CoO6Pb2U (space group Fm-3m) was studied in PBEsol, where its highest Γ-point phonon frequency of the simulation cell equals 685.4 cm⁻¹. Within PBEsol, AlAu2Ba6 (space group Fmmm) is found to have an E_f of -0.35 eV/atom.